compound & space group & system & theory & remark & result \\
\hline
amorphous WO3 with 4.1 OH/nm² (model of the native oxide on W) & - & reaction C2H5O* → C2H4O + H* at a full inhibitor layer of ethanol (bound by EtOH + OH* → C2H5O* + H2O; 3.4 per nm²), 1.46 nm² cell & transition-state theory on HSE06-D3(BJ)//r2SCAN+rVV10 & r2SCAN+rVV10 missed its lab check on layers' densities and losses; its electronic state is in doubt; may be too low, as electrons probably enter the slab's coarsely sampled conduction band; one patch of a glass that a learned potential made; the loss may only thin the layer; with estimated vibrations & common logarithm of the net per-site reaction rate in s⁻¹ at 150 °C, competition from other reactions ignored -16.6; common logarithm of the net per-site reaction rate in s⁻¹ at 250 °C, competition from other reactions ignored -10.3; common logarithm of the net per-site reaction rate in s⁻¹ at 350 °C, competition from other reactions ignored -6.1; common logarithm of the net per-site reaction rate in s⁻¹ at 450 °C, competition from other reactions ignored -3.2 \\
Ir(111) with 8.8×10¹⁴ F/cm² on its terrace & - & etch step *IrF4 + *F → IrF5(g) (the Ir is an adatom, and takes F from the terrace), 1.02 nm² cell & RPBE//r2SCAN+rVV10 & not checked against measurements; its electronic state is in doubt; the initial surface has a lower form & ΔE_rxn (to adsorbed products) 0.28 eV \\
the reaction SiI3OCH(CH2N(CH3)2)(CH3)* → dmap* + SiI3* on Ni/Si-terminated NiSi(111) & - & dmap: 1-dimethylamino-2-propoxide & rev-vdW-DF2 & this method missed its lab check; a lower path, on which other bonds change too, may exist; it probably has a faster way to split; only an estimate, as no saddle converged & barrier height from the adsorbed reactant to the transition state 1.08 eV; apparent activation energy relative to the gas-phase reactant -0.72 eV \\
clean Ge(001)-2×1 & - & reaction SiCl2(g) → SiCl2* (addition to dangling bonds; the Si atom bridges the two sites) at the two atoms of one dimer (bare Ge and bare Ge), 2.56 nm² cell & r2SCAN+rVV10 & this method missed its lab check on barriers; no saddle was found; the barrier from the intact adsorbed state is unknown & barrier height with respect to the start of the path 0.00 eV \\
Na atom occupying an Ta site in amorphous Ta50Si20N30 & - & mean over sites & r²SCAN & not checked against measurements; a learned potential made the glass; some hops differ from the host atom's; sites were chosen for an easy hop of the host's atom & attractive interaction energy with a neighbouring Ta vacancy (negative if repulsive) 0.51 eV \\
zinc(II) oxide (ZnO) & - & Li–N complex (Li_i–N_O), charge 0, atom: Li with 2 O at 1.91 Å, 1 N at 1.93 Å and 6 Zn at 2.40 to 2.41 Å, part of the defect & HSE06 ΔSCF on r2SCAN geometries & such values missed their lab check, which had only other elements & Li 1s core-level binding energy shift relative to substitutional Li on the Zn site in charge state -1 1.57 eV \\
gas-phase EI fragmentation As(NH2) + e⁻ → [NH2]⁺ + As + 2e⁻ & - & - & PBE0-D3(BJ)//ωB97X-D3(BJ) & not checked against measurements; a ground state's spin is unsure & thermochemical threshold at 0 K 13.73 eV \\
Hf2Si2O5N2 in the amorphous state & - & reaction Hf-N + NH3 → Hf-NH2 + H-N of one molecule with one Hf-N bond, at one 2 Å bond picked as typical, with the attacked Hf bonded to 5 O and 1 N, and the leaving N to 2 Si and 1 Hf at angles of 100° and 139° to the bond, with the molecule beside it, before it reacts & r2SCAN+rVV10 & a learned potential made the glass; other bonds change too & internuclear distance r between the attacked hafnium and the leaving nitrogen 2.03 Å; separation between the Hf under attack and the incoming molecule's N 4.32 Å; interatomic distance between the reacting molecule's N and the migrating H 1.04 Å; internuclear distance r from the migrating H to the leaving-group N 2.66 Å \\
Si(111) terminated with one F per outermost Si atom & - & etch step ClF3(g) → ClF (near the surface, with no covalent bond to it) + 2 F (together on the site's own Si), with the surface's Si-Si (the named bond) parted (the first reaction of ClF3 near the Si-Si back bond of (*Si)3SiF), 1.15 nm² cell & RPBE//r2SCAN+rVV10 & r2SCAN+rVV10 missed its lab check on barriers; a structure isn't fully relaxed; another bond may react more easily & activation energy E_a, referenced to the adsorbed state 0.17 eV; transition state energy with respect to the separated reactants 0.60 eV; reverse activation energy 3.80 eV; highest overall barrier between any state and a later state on the energy profile 0.60 eV \\
gaseous InFI & - & name: fluoroiodoindium & ωB97M-V without VV10//ωB97X-D3(BJ) & not checked against measurements & isotropic static electronic polarizability 11.5 Å³ \\
hafnium monosilicide (HfSi) & No. 62 & site-exchange disorder, long-range order parameter 0.75, where 1 is ordered and 0 random & PBEsol & the lattice partly rebuilt itself on relaxing; a cell changed shape, which a film might not allow & RMS atomic displacement from lattice sites 0.49 Å; largest principal strain against the perfect crystal at equal volume (in any cell, uncertain by up to 2 points) 3.2 % \\
BN & F-43m & interstitial H, in the lowest form on its migration path & r²SCAN & not checked against measurements & defect relaxation volume in charge state -1 at E_F = E_VBM 4.7 Å³; defect relaxation volume in charge state -1 at E_F = E_CBM 4.1 Å³ \\
zinc-blende Si0.5Ge0.5 & No. 216 & vacancy–B complex (V_Ge–B_Si), an ordered alloy, net spin 1 μB at charge 0 and 0 μB at charge -1 & r²SCAN & the same atoms are lower as another defect; the spin is unsure; such values missed their lab check & effective harmonic phonon energy of the q = 0 potential energy curve in the 0/-1 configuration coordinate diagram 12 meV; energy released on relaxing charge state -1 from the equilibrium geometry of charge state 0 to its own 0.26 eV; Huang-Rhys parameter for charge state -1, from the relaxed geometry of charge state 0 18; effective harmonic phonon energy of the q = -1 potential energy curve in the 0/-1 configuration coordinate diagram 14 meV; emission linewidth at 0 K for electron capture by the 0 charge state 0.05 eV \\
Na adatom on free-standing O-doped 1H-MoSe2 monolayer (one upper-face Se replaced by O) & - & - & rev-vdW-DF2 on r2SCAN+rVV10 geometries & the same calculation in r2SCAN+rVV10 missed its lab check & −ΔE_ads at the most stable site, relative to the free atom 1.37 eV; transition-state energy relative to the isolated atom, for passage through the sheet 3.99 eV; energy at the most stable site relative to an adatom on the pristine sheet -0.51 eV; transition-state energy of through-layer migration, adatom on the pristine layer as reference 4.86 eV \\
S replacing Si at the coincidence heterointerface of the tetragonal polymorph of MoSi2, (110) face, and the Ti-terminated (111) face of TiN & - & one solute atom per 0.71 nm², matched at 4:9 surface cells, rotated by 0.1°, TiN strained by 0.9% and 0.6% & r²SCAN & this method missed its lab check; an idealized interface, with no sites tried inside the TiN; the conductor would break within itself first & Rice-Wang change in work of separation per solute atom, solute on the TiN fracture surface (negative if embrittling) -3.00 eV; areal change in work of separation caused by the solute (negative if embrittling), solute on the TiN fracture surface -0.68 J m⁻² \\
TiN(100) (clean surface) & - & CF3C2H4SH adsorbed, 1.16 nm² cell & RPBE//r2SCAN+rVV10 & not checked against measurements & molecular adsorption energy, E(surface + molecule) − E(surface) − E(molecule) 0.26 eV \\
bare NiAl(110) & - & F atom (bonded to W, and to Al of the surface; F-W 2.07 Å, F-surface Al 1.86 Å; one of 2 alike) of intact adsorbed WF6, coverage 1.08 per nm² & r2SCAN+rVV10 & partly dissociated, with a bond stretched by over 18%; may be in another magnetic state; at best metastable, as a reacted form is lower & height z (z = 0 at the top heavy atom of the adsorbate-free surface) 2.0 Å \\
adsorbate-free Mo(110) & - & C atom (bonded to 2 H and 2 C; one of 2 alike) of intact adsorbed (benzene)(1,3-cyclohexadiene)ruthenium, coverage 0.89 per nm² & PBEsol ΔSCF on r2SCAN+rVV10 geometries & its lab check passed, but had no case like this; partly dissociated, with a bond stretched by over 18%; the hole is probably overscreened in this small cell; a charge-transfer final state, so the main line may lie higher & E_B(C 1s) (E_F = 0, calibrated to one experimental line) 285.51 eV \\
monoclinic (P21/c) HfO2 with Y on 12.5% of the cation sites and compensating vacancies on 3.12% of the O sites & - & stress-free, one quasi-random Hf28Y4O62 cell & HSE06 & - & ε_r^S (static, mean) 16.8; smallest eigenvalue of the static ε_r tensor at zero strain change 14.8; intermediate principal clamped static permittivity ε^S 17.1; maximum principal value of the clamped static dielectric tensor (constant strain) 18.5 \\
Al2Lu & No. 227 & randomly distributed Al_Lu substitutional defects, 5.9 per 100 lattice sites, or 18% of the Lu sites & PBEsol & - & RMS atomic displacement from lattice sites 0.07 Å; largest principal strain against the perfect crystal at equal volume (in any cell, uncertain by up to 2 points) 0.4 % \\
α-cristobalite SiO2(101) surface with 4.9 single silanol groups per nm² & - & Zr atom (bonded to 4 Cl, and to 2 O of the surface) of intact adsorbed ZrCl4, coverage 0.61 per nm² & r2SCAN+rVV10 & - & min. Zr-Cl bond distance 2.33 Å; max. Zr-Cl bond distance 2.45 Å; d_min(Zr_ads–O_surf) 2.33 Å; maximum Zr–O bond distance to the substrate 2.52 Å; height z (z = 0 at the top heavy atom of the adsorbate-free surface) 1.6 Å \\
Ru & P63/mmc & Co on Ru's site & RPBE on r2SCAN geometries & - & local magnetic moment on Co 0.54 μB \\
Rh(111) with adsorbed CH2CHCHCH2 & - & - & r2SCAN+rVV10//rev-vdW-DF2 & the same calculation in rev-vdW-DF2 missed its lab check on binding energies; the slab's lower magnetic state isn't used & adsorption free energy in the harmonic approximation at 200 °C and 10 Pa -1.36 eV; adsorption free energy in the harmonic approximation at 300 °C and 10 Pa -1.08 eV; adsorption free energy in the harmonic approximation at 400 °C and 10 Pa -0.81 eV \\
In2O3 in the amorphous state & - & O atom (bonded to 4 In; 3.81 Å from the defect) at interstitial H (charge -1; as H on metal; nearest metals In at 1.8 Å, In at 2.0 Å, In at 2.2 Å, In at 3.0 Å and In at 3.4 Å) & HSE06 on r2SCAN geometries & such values missed their lab check; a learned potential made the glass; usually not the lowest form at this charge; includes a lasting rearrangement of the glass & ¹⁷O QCC (C_Q) -2.28 MHz \\
gas-phase dissociative electron attachment e⁻ + AlMe(NiPr2) → AlMe + NiPr2⁻ & - & - & B2GP-PLYP-D3(BJ)//ωB97X-D3(BJ) & not checked against measurements & thermochemical threshold at 0 K 1.63 eV \\
the gas-phase dissociative electron attachment e⁻ + Se(NHMe)2 → Se(NHMe) + NHMe⁻ & - & - & r2SCAN-D4//ωB97X-D3(BJ) & not checked against measurements & thermochemical threshold at 0 K 1.63 eV \\
the gas-phase dissociative ionization e⁻ + SnFI2 → SnI2 + F⁺ + 2 e⁻ & - & - & r2SCAN-D4//ωB97X-D3(BJ) & not checked against measurements & thermochemical threshold at 0 K 20.85 eV \\
w-GaN with a 180° domain wall on (21-30) & - & an IDB* with a kink every 2½ cells, whose step moves those kinks, at +2% biaxial strain across the polar axis & HSE06 on r2SCAN+rVV10 geometries & not checked against measurements & domain wall energy 313.6 mJ/m²; activation energy per unit area for moving the entire domain wall one step 180.6 mJ/m² \\
Ag in place of one Rh atom 4.3 Å below the Al/Rh-terminated RhAl(110) surface & - & - & r2SCAN+rVV10 on rescaled rev-vdW-DF2 geometries & the same calculation in rev-vdW-DF2 missed its lab check on pure metals & Ag_Rh defect formation energy with chemical potentials from solid Ag and solid Rh 2.73 eV \\
W(CO)6 on OH-terminated hexagonal La2O3(0001) with 10.0 OH per square nanometre & - & coverage 0.83 per nm², intact & HSE06-D3//r2SCAN+rVV10 & not checked against measurements; one of several forms of this termination; the surface is metastable, as it has a lower form; a bond of the surface opens & E_ads (negative for stable adsorption) -1.79 eV \\
gas-phase reaction ZnCl(NEt2) → ZnHCl + EtN=CHMe & - & - & r2SCAN-D4//PBE0-D3(BJ) & not checked against measurements & ΔrH(298 K) 85.6 kJ mol⁻¹ \\
the gas-phase reaction As(OMe)3 → AsH(OMe)2 + HCHO & - & - & PBE0-D3(BJ) & not checked against measurements & single-step barrier height in enthalpy at 298 K 206.9 kJ mol⁻¹; single-step entropy of activation, ΔS‡, at 298 K and 1 bar -16 J/(mol K) \\